DFT results

formula & case & functional & remark & energy of reaction for ligand uptake [eV] \\
\hline
β-ZrF$_{4}$(100) with one added ZrF$_{4}$ unit & reaction Zr(CH3COO)3* + F* + CH3COOH(g) → Zr(CH3COO)4* + HF(g) at the added Zr atom (originally bonded to 6 F), A = 1.54 nm² per surface cell & rev-vdW-DF2//r2SCAN+rVV10 & not checked against measurements; a state may be metastable; crowded by its periodic images & 0.18 \\
bare (-111) surface of monoclinic ZrO$_{2}$ & reaction Zr(SCH3)* + CH3SH(g) → Zr(SCH3)2* + H* (on O) at a top Zr atom (originally bonded to 6 O), A = 1.33 nm² per surface cell & rev-vdW-DF2//r2SCAN+rVV10 & not checked against measurements; a state may be metastable & -1.13 \\
(10-14) NiCl$_{2}$ & reaction Ni(NH2)* + Cl* + NH3(g) → Ni(NH2)2* + HCl(g) at a top Ni atom (originally bonded to 5 Cl), A = 1.44 nm² per surface cell & rev-vdW-DF2//r2SCAN+rVV10 & not checked against measurements; its electronic state is in doubt & 0.78 \\
clean (111) surface of bixbyite Sc$_{2}$O$_{3}$ & reaction Sc(CH3COO)2* + CH3COOH(g) → Sc(CH3COO)3* + H* (on O) at a top Sc atom (originally bonded to 5 O), A = 1.67 nm² per surface cell & RPBE//r2SCAN+rVV10 & not checked against measurements; a state may be metastable & -0.47 \\
alpha-AlF$_{3}$(11-20) & reaction Al* + TMEDA(g) → Al(TMEDA)* (TMEDA = tetramethylethylenediamine) at a top Al atom (originally bonded to 5 F), A = 1.39 nm² per surface cell & ωB97M-V//r2SCAN+rVV10 & not checked against measurements & -3.14 \\
fivefold-coordinated site on GaF$_{3}$(01-12) & reaction Ga* + F* + CH3SH(g) → Ga(SCH3)* + HF(g) at a top Ga atom (originally bonded to 5 F), A = 2.01 nm² per surface cell & RPBE//r2SCAN+rVV10 & not checked against measurements & 0.14 \\
HfF$_{4}$(100) with a single HfF$_{4}$ unit added & reaction HfH* + F* + SiH4(g) → HfH2* + SiH3F(g) at the added Hf atom (originally bonded to 6 F), A = 1.52 nm² per surface cell & r2SCAN+rVV10 & not checked against measurements & 1.02 \\
NiF2(110) & reaction Ni(C2H5)* + F* + C2H6(g) → Ni(C2H5)2* + HF(g) at a top Ni atom (originally bonded to 5 F), 1.20 nm² cell & r2SCAN+rVV10 & not checked against measurements; electrons also move or pair & 2.47 \\